Simulation summary

Y-doped tetragonal (P42/nmc) HfO2 with Y on 6.25% of cation sites and compensating vacancies on 1.56% of O sites (coherent with the (001) plane of the polar phase at -3% biaxial strain, in its own most stable orientation, one SQS supercell (Hf30Y2O63)) was studied in r2SCAN+rVV10, where its effective number of nearest neighbors of Y equals 7.6, its average bond length of Y equals 2.290 Å, its effective number of nearest neighbors of Hf equals 6.7, its average bond length of Hf equals 2.125 Å, its effective number of nearest neighbors of O equals 3.4 and its average bond length of O equals 2.133 Å.

oxygen-deficient antipolar Pbca Hf0.5Zr0.5O2 with cation fractions of 6.25% Y and 6.25% Gd compensated by vacancies at 3.12% of the oxygen positions (0 GPa, Hf14Zr14Y2Gd2O62 quasirandom supercell, single configuration) was studied in r2SCAN+rVV10, where its effective number of nearest neighbors of Y equals 6.6, its average bond length of Y equals 2.277 Å, its effective number of nearest neighbors of Hf equals 6.6, its average bond length of Hf equals 2.125 Å, its effective number of nearest neighbors of Zr equals 6.6 and its average bond length of Zr equals 2.143 Å.

Y-substituted m-phase Hf0.5Zr0.5O2 (P21/c) with an Y cation fraction of 6.25% and a compensating O-vacancy fraction of 1.56% (coherent with the (111) plane of the polar phase at +2% biaxial strain, in its own most stable orientation, one SQS supercell (Hf15Zr15Y2O63)) was studied in r2SCAN+rVV10, where its effective number of nearest neighbors of Y equals 6.8, its average bond length of Y equals 2.263 Å, its effective number of nearest neighbors of Hf equals 6.6, its average bond length of Hf equals 2.121 Å, its effective number of nearest neighbors of Zr equals 6.6 and its average bond length of Zr equals 2.135 Å.

P42/nmc HfO2 containing 6.25 cation% Y, compensating O vacancies on 1.56% and further uncompensated O vacancies on 3.12% of the O sites (0 GPa, Hf30Y2O61 quasirandom supercell, single configuration) was studied in r2SCAN+rVV10, where its effective number of nearest neighbors of Y equals 7.7, its average bond length of Y equals 2.316 Å, its effective number of nearest neighbors of Hf equals 6.5, its average bond length of Hf equals 2.138 Å, its effective number of nearest neighbors of O equals 3.4 and its average bond length of O equals 2.146 Å.

Within r2SCAN+rVV10, Y-doped tetragonal (P42/nmc) Hf0.5Zr0.5O2 with Y on 12.5% of cation sites and compensating vacancies on 3.12% of O sites (coherent with the (111) plane of the polar phase at -2% biaxial strain, in its own most stable orientation, one SQS supercell (Hf14Zr14Y4O62)) is found to have an effective number of nearest neighbors of Y of 7.7, an average bond length of Y of 2.314 Å, an effective number of nearest neighbors of Hf of 6.6, an average bond length of Hf of 2.132 Å, an effective number of nearest neighbors of Zr of 6.9 and an average bond length of Zr of 2.154 Å.

Within r2SCAN+rVV10, Y/Nb co-substituted Pca2₁ ZrO2 (Y on 6.25% of cation sites, Nb on 6.25% of cation sites) ((001)-oriented film at 0% biaxial strain, single Zr28Y2Nb2O64 special quasirandom structure) is found to have an effective number of nearest neighbors of Y of 6.8, an average bond length of Y of 2.263 Å, an effective number of nearest neighbors of Zr of 6.7, an average bond length of Zr of 2.146 Å, an effective number of nearest neighbors of Nb of 6.4 and an average bond length of Nb of 2.042 Å.

monoclinic ZrO2 (P21/c) alloyed with Y and Nb at 12.5% and 12.5% of the metal sites, respectively (0 GPa, Zr24Y4Nb4O64 quasirandom supercell, single configuration) was studied in r2SCAN+rVV10, where its effective number of nearest neighbors of Y equals 6.7, its average bond length of Y equals 2.249 Å, its effective number of nearest neighbors of Zr equals 6.7, its average bond length of Zr equals 2.143 Å, its effective number of nearest neighbors of Nb equals 6.4 and its average bond length of Nb equals 2.042 Å.

oxygen-deficient antipolar Pbca ZrO2 with cation fractions of 12.5% Y and 6.25% Si compensated by vacancies at 3.12% of the oxygen positions (0 GPa, Zr26Y4Si2O62 quasirandom supercell, single configuration) was studied in r2SCAN+rVV10, where its effective number of nearest neighbors of Y equals 6.9, its average bond length of Y equals 2.306 Å, its effective number of nearest neighbors of Zr equals 6.4, its average bond length of Zr equals 2.134 Å, its effective number of nearest neighbors of Si equals 4.4 and its average bond length of Si equals 1.695 Å.